Task: estimate the DFT (PBEsol) result for Mn5Pt2Pd3 (P2/m).
Answer: magnetic moment per atom 2.21 μ_B/atom

Task: estimate the r2SCAN+rVV10 result for HfZrTi2Mo8 (P3m1).
Answer: computed energy band gap 0.00 eV

Task: estimate the r2SCAN meta-GGA result for Sc2NbSbO8 (Cm) (remark: doubtful).
Answer: hole conductivity effective mass (directional harmonic mean) 6.310 mₑ

Q: What does DFT-LDA give for Ni2PAsSe6 (Cm)?
A: The electronic DOS in a window of about ±0.2 eV centered on the Fermi energy is 0.701 states/eV per atom.